DFT results

With r²SCAN+U, we obtain for a random alloy of CaV0.75Ti0.25O3 (Pnma) a mean nearest-neighbour V–O distance of 1.93 Å and a mean nearest-neighbour Ti–O distance of 1.95 Å.
Calculations on a random solid solution of Zn<sub>0.244</sub>Ge<sub>0.756</sub>Te (R3m, No. 160) with r²SCAN+rVV10 (remark: The semilocal gap was 0.06 eV narrower at other k-points than at the end members' valleys, so the gap is too wide by about that) yield a mean nearest-neighbour Ge–Te distance of 2.80 Å and a mean nearest-neighbour Zn–Te distance of 2.60 Å.
Calculations on a random alloy of Al0.625Mo0.375N (P63mc) with DFT-r2SCAN yield a mean nearest-neighbour Al–N distance of 1.90 Å and a mean nearest-neighbour Mo–N distance of 2.08 Å.
With r²SCAN+rVV10, we obtain for a random solid solution of Zr<sub>0.05</sub>Mo<sub>0.95</sub>Se<sub>2</sub> (R3m, No. 160) a mean nearest-neighbour Mo–Se distance of 2.53 Å and a mean nearest-neighbour Zr–Se distance of 2.64 Å.